Calculated properties

loss of one Cl atom from adsorbed RuCl3 to the Al/Ru-terminated RuAl(110) surface, leaving RuCl2* and Cl* by rev-vdW-DF2 (remark: this method missed its lab check) => forward activation barrier from the adsorbed reactant 0.12 eV
amorphous oxide with a metal composition of In:Ga:Zn = 2:3:1, Zn atom (bonded to 5 O; to 4 O without the defect; 3.67 Å from the defect) at interstitial H (charge -1; as H on metal; nearest metals In at 1.8 Å, Ga at 1.9 Å, In at 2.5 Å, Zn at 2.6 Å and In at 3.2 Å) by HSE06 on r2SCAN geometries (remark: such values missed their lab check; a learned potential made the glass; usually not the lowest form at this charge) => electric quadrupole interaction constant C_Q(⁶⁷Zn) 19.7 MHz
H-capped Si0.5Ge0.5(100)-(2×1) surface (one H per dimer atom) in which 4.9 H per nm² have been exchanged for Cl, recoil ejection of GeCl from the surface, kick along the outward normal to the group GeCl as a whole, which has 2 Ge-Si and 1 Ge-Ge bonds to the surface and whose Ge lies 2.10 Å below the highest atom, 1.22 nm² cell at 0 K, one trajectory after a recoil of 7.221 eV by r2SCAN molecular dynamics => perpendicular kinetic energy E_⊥ of GeCl at 16.19 fs 6.25 eV, perpendicular kinetic energy E_⊥ of GeCl at 31.59 fs 4.50 eV, perpendicular kinetic energy E_⊥ of GeCl at 51.39 fs 2.79 eV, perpendicular kinetic energy E_⊥ of GeCl at 75.59 fs 1.94 eV, perpendicular kinetic energy E_⊥ of GeCl at 104.19 fs 1.37 eV, perpendicular kinetic energy E_⊥ of GeCl at 139.39 fs 0.87 eV
β-Si3N4(10-10) with 4.5 NH2 and 4.5 NH per nm², intact adsorbed GaMe3, coverage 0.76 per nm² by r2SCAN on r2SCAN+rVV10 geometries => vacuum-level shift upon adsorption (vs. the adsorbate-free surface) 0.54 eV
amorphous oxide with a metal composition of In:Ga:Zn = 1:4:1, metal with the most spin at an O vacancy holding one H (charge 0; with one electron trapped on metals) by DFT-r2SCAN (remark: not checked against measurements; a learned potential made the glass; this method's Ga and In couplings were 30 to 70% too small in two measured radicals; the isotropic part lacks core polarization; such forms are almost never the stable ones; some sites may ionize in a larger cell; some sites have a separate and much higher structure than the next lower charge's) => isotropic ⁶⁹Ga hyperfine coupling (mean over the 4 sites where it's bonded to 4 O) 2618 MHz
an O vacancy with added S near the interface of amorphous HfO2 on amorphous InGaZnO4, 0.0 Å into the amorphous HfO2 from interface 1 by DFT-HSE06 (remark: one site in one model; one charge is only metastable; the glass itself may hold the carrier; includes a wider rearrangement of the stack; this method missed its lab check) => +4/+3 trap level above the valence band edge of amorphous InGaZnO4 3.26 eV
rutile titania, complex formed by fluorine replacing oxygen and fluorine replacing oxygen (F(O)–F(O)), charge +1, spin 1/2, about C1 symmetry, nucleus: Ti with 6 O at 2.01 to 2.04 Å, with the most spin by DD-PBE0 on HSE06 geometries (remark: hardly checked against measurements for such a metal; this charge is never the stable one; much of the isotropic part may be the PAW potential's error; the orbital term is left out, and may be large) => isotropic HFCC of titanium-47 21.8 MHz
amorphous oxide with a metal composition of In:Ga:Zn = 5:1:3, O atom (bonded to 3 In and 1 Zn; 2.74 Å from the defect) at an O vacancy holding one H (charge -1; as H on metal; the missing O was bonded to 1 In, 1 Ga and 1 Zn; nearest metals Zn at 1.5 Å, In at 2.1 Å, Ga at 2.5 Å, Zn at 3.3 Å and Zn at 3.4 Å) by LAK on r2SCAN geometries (remark: such values missed their lab check; a learned potential made the glass; it may ionize in a larger cell; metals trap two of the electrons, and in HSE06 such forms are almost never as stable as charge +1) => ¹⁷O QCC (C_Q) 1.96 MHz
molybdenum hemicarbide [Pbcn], nitrogen interstitial (N(i)), lowest-energy site, N kicks out C and occupies its site, N coordinated by 6 Mo and 1 C, host C displaced off-lattice by DFT-r2SCAN (remark: rough, from a coarse k-mesh) => relaxation volume 4.8 Å3
α-cristobalite SiO2(101) with 4.9 single silanols per nm², gain peak (mostly the antisymmetric C-H stretch of CH3 bonded to Si) in the infrared difference spectrum (after less before, reacting groups only, field normal to the surface, 20 cm-1 line width) of the step O-H* + SiMe3(OMe) → O-SiMe2(OMe)* + CH4, 1.6 nm² cell by r2SCAN+rVV10 (remark: such values missed their lab check in r2SCAN+rVV10; the product may have lower forms) => ν̃_harm 3104 cm^-1
HfSiO4 [I41/amd], Al on Si's site next to interstitial H, charge +1, spin 1/2, about C1 symmetry, nucleus: Al with 4 O at 1.68 to 1.81 Å, part of the defect, 1.81 Å from the atom with the most spin by DD-PBE0 on HSE06 geometries (remark: the isotropic part lacks core polarization) => ²⁷Al isotropic hyperfine coupling constant -20.9 MHz, ²⁷Al anisotropic hyperfine constant b (A∥ = a + 2b) 1.48 MHz
the gas-phase silylation ScCp2Cl + SiH4 → Sc(SiH3)CpCl + CpH by ωB97M-V//ωB97X-D3(BJ) (remark: not checked against measurements) => 298 K reaction enthalpy 217.8 kJ mol⁻¹, free enthalpy of reaction Δ_rG at 100 °C and 1 bar 200.3 kJ mol⁻¹, free enthalpy of reaction Δ_rG at 200 °C and 1 bar 196.0 kJ mol⁻¹, free enthalpy of reaction Δ_rG at 300 °C and 1 bar 191.8 kJ mol⁻¹, free enthalpy of reaction Δ_rG at 400 °C and 1 bar 187.7 kJ mol⁻¹
dissociation of adsorbed (CH3)3CNH2 into adsorbed CH3C(CH2)(CH3)NH2 and H on the Ru(0001) surface precovered with 1.9 MeCp ligands per nm², A = 1.59 nm² by optB88-vdW//rev-vdW-DF2 (remark: the same calculation in rev-vdW-DF2 missed its lab check on clean surfaces' barriers; the clean surface's cell may differ in width) => ΔΔE_TS (covered − clean, each vs. gas phase) 0.38 eV
CoCl2* dissociation to CoCl* and Cl* on the Al/Co-terminated CoAl(110) surface at a preadsorbed H coverage of 6.6 nm⁻², A = 0.91 nm² by RPBE//rev-vdW-DF2 (remark: the saddle is mainly another motion than the bond's breaking; the top lies below the separated reactants or products) => forward activation barrier from the adsorbed reactant -0.12 eV, activation energy of the reverse reaction from the separately adsorbed products 0.54 eV, energy of the activated complex relative to the reactant in the gas phase -1.76 eV
4H-carborundum, complex formed by nitrogen replacing carbon and sulfur replacing carbon (N(C)–S(C)), 4H, q = +1, C site with 4 Si at 1.88–1.90 Å and C site with 4 Si at 1.89 Å by DFT-r2SCAN (remark: such values missed their lab check) => initial-state C 1s core-level shift (CLS) in binding energy vs. pristine bulk, mean over 2 atoms 2.6 Å from the defect centre 0.62 eV, C 1s binding energy shift relative to defect-free bulk in the initial-state approximation (single atom 2.8 Å from the defect centre) 0.35 eV, initial-state C 1s core-level shift (CLS) in binding energy vs. pristine bulk, mean over 2 atoms 4.0 Å from the defect centre 0.34 eV, C 1s binding energy shift relative to defect-free bulk in the initial-state approximation (single atom 4.1 Å from the defect centre) 0.60 eV, C 1s binding energy shift relative to defect-free bulk in the initial-state approximation (single atom 4.5 Å from the defect centre) 0.23 eV
restructured fluorinated hexagonal La2O3(0001) bearing F, with 2.5 O per nm² each replaced by 2 F, cell area 1.20 nm² by HSE06//r2SCAN+rVV10 (remark: a rebuilt layer, which a real surface needn't reach) => vacuum-level shift ΔE_vac from the unmodified surface, with the slab-interior potential as reference 0.18 eV
non-crystalline Ga-Zn oxide of metal composition Ga:Zn = 5:1, O atom (bonded to 3 Ga and 1 Zn at 1.87 to 2.49 Å), quenched sample no. 8, free of defects by DFT-r2SCAN (remark: such values missed their lab check; a learned potential made the glass) => ¹⁷O QCC (C_Q) 3.97 MHz, asymmetry parameter η of the electric field gradient tensor 0.23
Sc adatom on a free-standing 1T-HfS2 monolayer with a nearest-neighbour S divacancy across the layer, one vacancy in the top and one in the bottom face by RPBE on r2SCAN+rVV10 geometries (remark: the same calculation in r2SCAN+rVV10 missed its lab check) => ΔE_TS for atom permeation, referenced to the gas-phase atom -2.28 eV, ΔE_TS for passing through the sheet (ref. adatom on pristine sheet) 1.53 eV
non-crystalline Ga2O3, Ga atom (neighbours O at 1.82, 1.85, 1.88 and 1.88 Å; nearest metal Ga at 2.90 Å; 3.18 Å from the defect) at an O vacancy with one H 2.5 Å away (charge 0; as H on metal; the missing O was bonded to 3 Ga; the metals nearest to the vacant site are Ga at 1.8 Å, Ga at 1.8 Å, Ga at 2.5 Å, Ga at 3.1 Å and Ga at 3.4 Å) by HSE06 on r2SCAN geometries (remark: not checked against measurements; a learned potential made the glass; this method's Ga and In couplings were 30 to 70% too small in two measured radicals; the isotropic part lacks core polarization; this form is never the stable one in HSE06) => ⁶⁹Ga isotropic HFC constant 84.0 MHz, ⁶⁹Ga hyperfine tensor principal component with the smallest absolute value 80.0 MHz, principal ⁶⁹Ga HFCC (middle in magnitude) 81.0 MHz, largest-magnitude principal component of the gallium-69 hyperfine interaction 92.0 MHz
the reaction TiCpCl3* + SiI3* → TiCpCl2* + SiClI3* on Si-terminated C49-TiSi2(021) (axes a < c < b) by harmonic transition-state theory on optB88-vdW//rev-vdW-DF2 (remark: the same calculation in rev-vdW-DF2 missed its lab check on barriers; an adsorbed state has a lower form, perhaps behind a barrier; the surface itself rearranges; an adsorbate has partly split; only an estimate, as no saddle converged; further bonds break past the saddle) => log10 of the forward rate coefficient in s⁻¹ per surface site at 200 °C, for unit coverages of the reactants 6.2, log10 of the forward rate coefficient in s⁻¹ per surface site at 300 °C, for unit coverages of the reactants 7.2, log10 of the forward rate coefficient in s⁻¹ per surface site at 400 °C, for unit coverages of the reactants 7.9
bare Rh(111), ordered monolayer of the phosphonic acid C11H26NO3P (R-PO(OH)2 → RPO3H* + ½ H2, R = 11-aminoundecyl), 4.6 molecules per nm², 2 per cell by rev-vdW-DF2 (remark: this kind of calculation missed its lab check) => SAM thickness (uncoated surface's top atom to molecules' top atom, H atoms excluded) 15.8 Å
hydroxylated α-phase Al2O3(0001) at 15.3 bridging OH per nm², reaction O-H* + O-Y(OH)2* → (O)2Y(OH)* + H2O (condensation; following O-H* + YCp3 → O-Y(C5H5)2* + CpH and then O-Y(C5H5)2* + H2O → O-Y(C5H5)(OH)* + CpH and then O-Y(C5H5)(OH)* + H2O → O-Y(OH)2* + CpH; the grafted Y is bonded to one O and two OH of the surface), simulation cell of area 1.37 nm² by r2SCAN+rVV10 => E_HOMO − E_vac of the slab before the reaction step -5.56 eV, slab ε_LUMO referenced to the vacuum level (before reaction) -0.89 eV, change in the slab's outward dipole per supercell on going from the initial surface to the saddle point -0.17 e Å
unsupported 5-cation-layer ZrO2 (211) slab cleaved from the antipolar Pbca phase, orientation referred to a 10.1 Å × 5.3 Å × 5.1 Å cell, in-plane strain ε_xx = ε_yy = -3%, uncovered faces by r2SCAN+rVV10 (remark: not checked against measurements) => effective CN in cation plane 1, numbered from the surface inward and averaged over both faces 5.8, effective CN in cation plane 2, numbered from the surface inward and averaged over both faces 6.7, effective CN in cation plane 3, numbered from the surface inward and averaged over both faces 6.7
clean (100) facet of the cubic polymorph of TaN (distorted structure), C atom (bonded to H and 2 C, and to Ta of the surface) of intact adsorbed Pt(MeCp)Me3, surface concentration Γ = 0.65 nm⁻² by PBEsol ΔSCF on r2SCAN+rVV10 geometries (remark: its lab check passed, but had no case like this; the thin slab distorts; the surface is metastable, as it has a lower form; partly dissociated, with a bond stretched by over 18%; the slab is probably too thin, so it may be 0.4 eV off) => C 1s BE (vs. E_F, one-point calibration to experiment) 284.19 eV
cubic zinc(II) sulfide, ruthenium interstitial (Ru(i)), in the lowest-energy configuration along its migration path by DFT-PBEsol (remark: not checked against measurements) => relaxation volume in charge state 0 10.7 Å3
MgZnO2 (Pmc21) with Hf on 6.25% of the Zn sites (1.3×10²¹ cm⁻³), ordered alloy, periodic array of neutral dopants, at the undoped r2SCAN lattice, no spin-orbit coupling by TASK on r2SCAN geometries (remark: not checked against measurements; one dopant per cell can't show mixed charge states) => no. of free carriers per dopant (host conduction or valence band) 0.00
[1-100](22-43) symmetric tilt GB (tilt axis, then GB plane) in hcp Hf by LAK + Landauer transport (remark: the same calculation in r2SCAN missed its lab check) => areal resistance 2.93 fΩ m², average reflection probability R 60.0 %, Landauer conductance per unit area 0.2046 ×10¹⁵ S/m²
Al adatom, S side, on free-standing monolayer Janus 2H-WSSe by r2SCAN+rVV10 (remark: depends on the cell's size; not checked against measurements) => neutral defect formation energy referenced to fcc Al 2.34 eV
gaseous MgF2, name: magnesium difluoride by binary-encounter-Bethe (BEB) theory on Hartree-Fock orbitals with an ωB97M-V threshold (remark: this method missed its lab check; its ionization threshold is unsure) => maximum of the total ionization cross section σ_ion(E) for electron collisions 4.64 Å²
wurtzite-structured Al0.67Sc0.33N(0001) thin film with ruthenium (0001) top and bottom electrodes shorted together, 8 cation planes thick, ordered alloy with zigzag chains of the rarer cation, hcp Ru strained to fit the film, abrupt single-domain model, with 1/3 N removed for each outermost cation at its top interface, polarized away from the top interface by r2SCAN+rVV10 (remark: not checked against measurements) => change in conduction band offset at the top electrode relative to the stoichiometric interface -0.12 eV
calcium difluoride [Fm-3m], gold replacing calcium (Au(Ca)) by DFT-HSE06 => nearest-neighbor Au-F distance (charge state +3) 1.90 Å, displacement of Au from the lattice site in charge state +3 0.00 Å, nearest-neighbor Au-F distance (charge state +2) 1.94 Å, displacement of Au from the lattice site in charge state +2 0.01 Å, nearest-neighbor Au-F distance (charge state +1) 1.95 Å, displacement of Au from the lattice site in charge state +1 0.00 Å
AlHF* → AlF* + H* on the Al-terminated D0₂₃ ZrAl3(110) surface by harmonic transition-state theory on optB88-vdW//rev-vdW-DF2 (remark: the same calculation in rev-vdW-DF2 missed its lab check on barriers) => log₁₀ of the forward rate constant k_f (s⁻¹) at 200 °C 9.8, log₁₀ of the forward rate constant k_f (s⁻¹) at 300 °C 10.5, log₁₀ of the forward rate constant k_f (s⁻¹) at 400 °C 11.0, log10 k_b (s⁻¹ per site, unit coverages) at 300 °C 12.2